According to HSE06 hybrid DFT, Ag₂CdSiSe₄ (space group I4̄2m) (+1% axial strain in the [001] direction) has a calculated minimum direct band gap of 1.452 eV, a strain-induced change in total energy of 0.266 meV/atom and a uniaxial stress (+ tensile, − compressive) of 0.332 GPa. At the HSE06 hybrid DFT level, KNaCu₂Se₂ (space group P3̄m1) (-3% (0001) biaxial strain, out-of-plane dimension fixed) shows a calculated minimum direct band gap of 1.310 eV, a strain-induced change in total energy of 20.80 meV/atom and an average in-plane stress (σxx + σyy)/2 (tensile > 0) of -5.392 GPa. At the HSE06 hybrid DFT level, SrSnF₆ (space group R3̄) shows a calculated minimum direct band gap of 7.548 eV. At the HISS level, LuScAu₂O₆ (space group P2/m) shows a calculated minimum direct band gap of 2.979 eV.